Computed values

We ran PBE0-D3(BJ) on the gas-phase reaction AlMe2(iBu) → AlMe2 + iBu and found that its reactant Al-C distance to the leaving group is 1.966 Å, its total bond order to the leaving ligand (Wiberg-Mayer analysis) is 0.81, its relaxed force constant of the bond that breaks is 217 N/m, its Bader fragment charge of the leaving ligand before dissociation is -0.76 e and its electronic dissociation energy to unrelaxed fragments is 364 kJ mol⁻¹.
We ran PBE0-D3(BJ) on the gas-phase reaction AlMe2(NEt2) → AlMe(NEt2) + Me and found that its reactant Al-C distance to the leaving group is 1.956 Å, its total bond order to the leaving ligand (Wiberg-Mayer analysis) is 0.83, its relaxed force constant of the bond that breaks is 228 N/m, its Bader fragment charge of the leaving ligand before dissociation is -0.76 e and its electronic dissociation energy to unrelaxed fragments is 388 kJ mol⁻¹.
When the gas-phase reaction AlH3(CO) → AlH3 + CO is calculated with PBE0-D3(BJ), the reactant Al-C distance to the leaving group is 2.149 Å, the total bond order to the leaving ligand (Wiberg-Mayer analysis) is 0.57, the relaxed force constant of the bond that breaks is 66 N/m, the Bader fragment charge of the leaving ligand before dissociation is -0.08 e and the electronic dissociation energy to unrelaxed fragments is 65 kJ mol⁻¹.
We ran PBE0-D3(BJ) on the gas-phase reaction AlH2(vinyl) → AlH2 + vinyl and found that its reactant Al-C distance to the leaving group is 1.937 Å, its total bond order to the leaving ligand (Wiberg-Mayer analysis) is 0.86, its relaxed force constant of the bond that breaks is 251 N/m, its Bader fragment charge of the leaving ligand before dissociation is -0.76 e and its electronic dissociation energy to unrelaxed fragments is 404 kJ mol⁻¹.
When the gas-phase reaction AlMe2(acac) → AlMe(acac) + Me (acac: acetylacetonato) is calculated with PBE0-D3(BJ), the reactant Al-C distance to the leaving group is 1.955 Å, the total bond order to the leaving ligand (Wiberg-Mayer analysis) is 0.78, the relaxed force constant of the bond that breaks is 228 N/m, the Bader fragment charge of the leaving ligand before dissociation is -0.77 e and the electronic dissociation energy to unrelaxed fragments is 407 kJ mol⁻¹.